We ran M06-HF on La1 Mo2 N6 Y1 [Pm] and found that its theoretical minimum direct band gap is 7.928 eV. When Mo3 Nb1 [Fm-3m] is calculated with WC, the average volume per atom is 15.8 Å³ per atom. We ran DFT-r2SCAN on Au1 Mg4 Sn1 [I422] and found that its density of electronic states g(E) within roughly 0.2 eV on either side of the Fermi level is 0.379 states/eV per atom. We ran DFT (LDA) on ZnPI [Cmcm] (remark: without LO-TO splitting) and found that its highest phonon wavenumber at q = 0 (without LO–TO splitting) is 381 cm-1. We ran DFT (LDA) on Au3 Rb1 Si1 [R3m] (+1.5% biaxial strain in the (11-20) plane, other dimensions held) and found that its total energy per atom referenced to zero strain is 4.719 meV atom⁻¹ and its avg. in-plane stress (+ = tension) is 2.280 GPa. We ran DFT-r2SCAN on Pb5SeTe4 [C2/m] and found that its mean Pb–neighbor distance (6 nearest neighbors) is 3.233 Å. We ran DFT-r2SCAN on Br4 Rb2 Se1 [I4/mmm] (+2% biaxial strain in the (110) plane) (remark: without LO-TO splitting) and found that its highest phonon wavenumber at q = 0 (without LO–TO splitting) is 167 cm-1. We ran DFT-r2SCAN on C8 Ge3 Mo2 Ti3 [P3m1] (on the lattice of Ti3Mo2Si3C8) and found that its lowest zone-center optical phonon frequency (negative if imaginary) is 30.49 cm-1. When Li2SnPbBr6 [Pm] is calculated with optB88-vdW, the theoretical bandgap is 2.55 eV. We ran SOGGA on C4 Nb2 Ta1 W1 [P3m1] and found that its formation energy is -0.22 eV atom⁻¹. We ran DFT-HSE06 on YSbV2O8 [P2] and found that its formation energy is -2.43 eV atom⁻¹. We ran PET-OMAD-S (machine-learned potential) on Hf1 N3 Y2 [P-3m1] and found that its modulus of rigidity (Hill average) is 137.0 GPa, its aggregate Young's modulus Y (VRH) is 333.9 GPa, its single-crystal elastic constant C11 is 371.7 GPa, its single-crystal elastic constant C12 is 97.73 GPa, its single-crystal elastic constant C13 is 120.6 GPa and its single-crystal elastic constant C33 is 357.9 GPa. We ran DFT-r2SCAN on CaAl3Zn [I4mm] and found that its density of electronic states g(E) within roughly 0.2 eV on either side of the Fermi level is 0.195 states/eV per atom, its polarization-averaged intraband plasma energy is 4.793 eV, its intraband plasma frequency ωp (E ∥ ab) is 5.593 eV, its ħω_p,c is 2.518 eV, its mean ρ0 × λ over crystal directions is 20.56 10⁻¹⁶ Ω m² and its ρλ perpendicular to the c-axis is 15.32 10⁻¹⁶ Ω m². We ran SOGGA on In1 Pt1 Zr1 [P-62m] and found that its lowest zone-center optical phonon frequency (negative if imaginary) is 74.08 cm-1. We ran Tersoff (force field) on hexagonal-diamond germanium (+2% uniaxial strain along [1-100]) and found that its lowest zone-center optical phonon frequency (negative if imaginary) is 108.4 cm-1. When Au1 Rh1 S2 [R-3m] is calculated with rev-vdW-DF2, the theoretical bandgap is 0.64 eV.